Calculated properties

With HSE06 on r2SCAN geometries, we obtain for an O atom (bonded to 1 In, 1 Ga and 2 Zn; 3.80 Å from the defect) at an O vacancy (charge 0; the missing O was bonded to 1 In, 1 Ga and 2 Zn; nearest metals Zn at 1.4 Å, Zn at 1.7 Å, In at 2.3 Å, Ga at 2.7 Å and Ga at 3.1 Å) in amorphous phase of InGaZnO4 (3 K/ps quench) (remark: such values missed their lab check; a learned potential made the glass; includes a lasting rearrangement of the glass; the sign means little, as η is near 1) a quadrupole coupling C_Q of ¹⁷O of 2.08 MHz. With hybrid DFT (HSE06), we obtain for a Cr_Ge center in zincblende GeSi (ordered configuration, charge state 0, spin S = 2/2) (remark: from a small supercell, whose images affect the defect strongly) an on-site force constant of Cr (in any direction) of 9.9 eV/Å². Calculations on the reaction O-H* + Ru(EtCp)2 → O-Ru(EtCp)* + EtCpH (Ru(EtCp)2 = bis(ethylcyclopentadienyl)ruthenium) at a full inhibitor layer of acetylacetone (enol) (bound by Hacac + OH* → C5H7O2* + H2O; 3.3 per nm²) on amorphous HfO2 with 6.7 OH per nm² (1.19 nm² cell, gas at 10 Pa) with transition-state theory on ωB97M-V//r2SCAN+rVV10 (remark: not checked against measurements; a surface atom is drawn up, over an unknown barrier; one patch of a glass that a learned potential made; with estimated vibrations) yield a Arrhenius activation energy of desorption of the gaseous product (250 °C) of 0.67 eV and a log10 of the rate constant of desorption of the gaseous product in s⁻¹ (250 °C) of 12.3. Calculations on perovskite SrTiO3 with 1 Sc for Ti and 1 Nb for Ti in 8 formula units (lowest arrangement found, stress-free, space group P1, pseudocubic axes a ≤ b ≤ c) with DFT (PBEsol) (remark: not checked against measurements; functionals give different space groups) yield a lattice constant a of 3.924 Å, a lattice constant b of 3.925 Å, a lattice constant c of 3.926 Å, a volume per formula unit of 60.47 Å³, a mean bond angle at the anions that join octahedra of 167.3 degrees and a largest deviation of a cell angle from 90° of 0.2 degrees. Calculations on gaseous SrF2 with PBE0-D3(BJ) yield a dipole moment of 5.97 D, a HOMO energy of -8.50 eV, a calculated HOMO-LUMO gap of 6.86 eV, a zero-point energy of 6.3 kJ/mol, a standard entropy at 298 K of 286 J/(mol K) and a harmonic wavenumber of the strongest infrared band of 479 cm-1. With optB88-vdW//rev-vdW-DF2, we obtain for the dissociation of adsorbed BO into adsorbed B and O on the Ru/Si-terminated (110) surface of CsCl-type RuSi (remark: the same calculation in rev-vdW-DF2 missed its lab check; the surface itself rearranges) an activation barrier from the adsorbed reactant of 2.30 eV. Calculations on lanthanum and tantalum co-doped ZrO2, antipolar orthorhombic phase (Pbca), at 6.25% and 6.25% of cation sites, respectively (fully relaxed, single Zr28La2Ta2O64 SQS) with r2SCAN+rVV10 yield an effective coordination number of La of 6.9, a mean bond length of La of 2.379 Å, an effective coordination number of Zr of 6.8, a mean bond length of Zr of 2.151 Å, an effective coordination number of Ta of 6.8 and a mean bond length of Ta of 2.054 Å. With DFT (r2SCAN), we obtain for the asymmetric 46.4° grain boundary (12 -11 5)/(16 -3 -5) (Σ29) in fluorite CoSi2 (remark: not checked against measurements; a lower structure may exist) a grain boundary energy of 1.39 J/m².